Calculated properties

TiAl (110) with a PbZrO3 (001) (distorted by relaxation) overlayer was studied in r2SCAN+rVV10 (remark: carriers leaked into the film; this method missed its lab check), where its film electronic permittivity (out-of-plane) equals 5.76.

Within r2SCAN+rVV10, Mo2N (101) with a trigonal La2O3 (0001) overlayer (remark: this method missed its lab check) is found to have a film electronic permittivity (out-of-plane) of 4.42.

ML WSe2 with a HfO2 (011) (Pbca) overlayer was studied in r2SCAN+rVV10 (remark: this method missed its lab check), where its film electronic permittivity (out-of-plane) equals 4.80.

α-W (111) with a trigonal La2O3 (0001) overlayer was studied in r2SCAN+rVV10 (remark: this method missed its lab check), where its film electronic permittivity (out-of-plane) equals 4.42.

P4/nmm BiOCl(001) on Im-3m Ta(110) was studied in r2SCAN+rVV10 (remark: this method missed its lab check), where its film electronic permittivity (out-of-plane) equals 4.76.

P63/mmc BN(0001) on Fm-3m Pt(111) was studied in r2SCAN+rVV10 (remark: this method missed its lab check), where its film electronic permittivity (out-of-plane) equals 2.73.

IrO2 (100) with a CaZrO3 (100) overlayer was studied in r2SCAN+rVV10 (remark: this method missed its lab check), where its film electronic permittivity (out-of-plane) equals 4.32.

Within r2SCAN+rVV10, Pd (111) with a cubic HfO2 (111) (distorted by relaxation) overlayer (remark: this method missed its lab check) is found to have a film electronic permittivity (out-of-plane) of 4.82.